Crystal	Case	Functional	Remark	Result
bare α-quartz SiO2(0001), closed by siloxane bridges	etch step (*O)2SiF2 + H2O(g) → (*O)SiF2(OH) + *OH (H2O breaking the Si-O back bond; once the site has reacted with 2 HF), 1.44 nm² cell	ωB97M-V//r²SCAN+rVV10	r2SCAN+rVV10 missed its lab check on barriers	activation barrier (from the adsorbed state) 1.09 eV; transition-state energy (relative to the separated reactants) 0.76 eV; reverse barrier 0.97 eV
Ge(111) surface with each topmost Ge atom bonded to one H atom	etch step (*Ge)GeH2Cl + H2O(g) → *GeH + GeH2Cl(OH)(g) (H2O breaking the last Ge-Ge back bond), 1.25 nm² supercell	HSE06-D3(BJ)//r²SCAN+rVV10 with a ωB97M-V cluster correction	r2SCAN+rVV10 missed its lab check on barriers	activation barrier (from the adsorbed state) 1.76 eV; transition-state energy (relative to the separated reactants) 1.55 eV; reverse barrier (from the adsorbed products) 1.33 eV